crystal, space group, theory, electronic DOS at the Fermi energy [per eV per atom]
ZrMnCuSi2, I-4m2, DFT-r2SCAN, 0.29
CaLa7Sc8O24, Pm, DFT-r2SCAN, 0.44
Y2Cu12Al5, R-3m, DFT-r2SCAN, 0.44
MgHfPd2Ga2, P-3m1, DFT-r2SCAN, 0.47
SrPdSn4, Cmcm, DFT-r2SCAN, 0.46
Pt4Au, R-3m, DFT-r2SCAN, 1.47
RhAgZn2, P4/mmm, DFT-r2SCAN, 0.20
YZrAl4, F-43m, DFT-r2SCAN, 0.30
Sc4TiSb5, I4/mmm, DFT-r2SCAN, 0.39
Li3Mg2PdO6, C2/m, DFT-r2SCAN, 0.33
BaNiGa4, Pmma, DFT-r2SCAN, 0.32
AlTeSe4, P2/m, r2SCAN+rVV10, 0.30
PrFeSb3, Pbcm, DFT-r2SCAN, 0.38
CaPd3Au2, P6/mmm, DFT-r2SCAN, 0.45
NiIrSn2, Pnnm, DFT-r2SCAN, 0.42
SrCaCuGe3, Fmmm, DFT-r2SCAN, 0.15